Relaxed structures from a DFT study of SiClI2 adsorbed on Si/Ti-terminated C54-TiSi2(131) (axes a < b < c)

They can include metastable forms and reference structures, such as a clean host or a free molecule. Learned potentials proposed many of the starting structures, and made any amorphous part.

A slab (ClI2Si49Ti24), relaxed in rev-vdW-DF2 with the first 36 atoms held:
76
Lattice="11.2998 0 0 -0.3276 9.7828 0 0 0 25" pbc="T T F"
Ti 2.534 0.134 6.02
Si -0.004 1.211 6
Si 8.731 2.317 6.04
Ti 6.192 3.394 6.02
Si 3.653 4.472 6
Si 1.088 5.578 6.04
Ti 9.849 6.655 6.02
Si 7.311 7.733 6
Si 4.746 8.839 6.04
Si 6.667 0.95 6.575
Si 4.103 2.057 6.615
Ti 1.564 3.134 6.596
Si 10.325 4.211 6.575
Si 7.76 5.317 6.615
Ti 5.221 6.395 6.596
Si 2.682 7.472 6.575
Si 0.117 8.578 6.615
Ti 8.879 9.656 6.596
Si 4.083 0.167 8.302
Si 1.518 1.274 8.342
Ti 10.279 2.351 8.322
Si 7.74 3.428 8.302
Si 5.175 4.535 8.342
Ti 2.636 5.612 8.322
Si 0.098 6.689 8.302
Si 8.832 7.796 8.342
Ti 6.294 8.873 8.322
Si 8.189 1.013 8.918
Ti 5.651 2.09 8.898
Si 3.112 3.168 8.878
Si 0.547 4.274 8.918
Ti 9.308 5.351 8.898
Si 6.769 6.428 8.878
Si 4.204 7.535 8.918
Ti 1.666 8.612 8.898
Si 10.427 9.69 8.878
Si 0.517 2.392 10.623
Si 4.175 5.653 10.622
Si 7.839 8.901 10.641
Si 5.604 0.254 10.684
Ti 3.04 1.338 10.65
Si 9.258 3.507 10.679
Ti 6.707 4.579 10.681
Si 1.606 6.782 10.686
Ti 10.369 7.851 10.676
Ti 9.751 1.032 11.177
Si 7.226 2.131 11.203
Ti 2.086 4.306 11.179
Si 10.885 5.403 11.18
Ti 5.747 7.548 11.233
Si 3.225 8.675 11.185
Si 0.955 0.005 11.293
Si 4.609 3.267 11.255
Si 8.278 6.505 11.277
Si 4.601 1.332 12.813
Ti 10.782 3.53 12.887
Si 8.337 4.501 12.898
Ti 3.144 6.787 12.882
Si 0.69 7.813 12.91
Ti 7.077 0.287 12.955
Si 1.972 2.483 12.956
Si 5.611 5.684 12.976
Si 9.295 9.016 12.987
Ti 9.861 6.512 13.442
Si 7.359 7.499 13.428
Si 4.691 8.659 13.435
Ti 2.553 0.021 13.544
Si -0.034 1.04 13.496
Si 8.819 2.019 13.512
Si 3.541 4.312 13.489
Si 1.1 5.356 13.519
Ti 6.21 3.221 13.553
Si 6.205 0.664 15.302
I 3.575 0.524 16.119
I 6.245 3.427 16.258
Cl 6.782 9.687 17.031
